Simulation summary

r2SCAN and r2SCAN+rVV10 gives SnBi4Se7 [P-3m1, no. 164] an electronic dielectric constant of 17.6, a phonon contribution to the static permittivity of 64.4, a refractive index of 4.19, a birefringence of 0.879, a normal-incidence reflectivity from ε∞ of 0.378 and an αel of 69.6 Å³ per formula unit.

r2SCAN+rVV10 and PBEsol+U gives MnMgBaTe3 [Cmcm, no. 63] an electronic dielectric constant of 7.97, a phonon contribution to the static permittivity of 7.35, a refractive index of 2.82, a birefringence of 0.137, a normal-incidence reflectivity from ε∞ of 0.227 and an αel of 30.9 Å³ per formula unit.

r2SCAN and r2SCAN+rVV10 gives SeS2 [P1, no. 1] an electronic dielectric constant of 5.18, a phonon contribution to the static permittivity of 0.21, a refractive index of 2.28, a birefringence of 0.395, a normal-incidence reflectivity from ε∞ of 0.152 and an αel of 11.4 Å³ per formula unit.

HSE06 gives ZrAlSbO6 [P42nm, no. 102] an electronic dielectric constant of 3.86, a refractive index of 1.96, a birefringence of 0.108, a normal-incidence reflectivity from ε∞ of 0.106 and an αel of 11.6 Å³ per formula unit.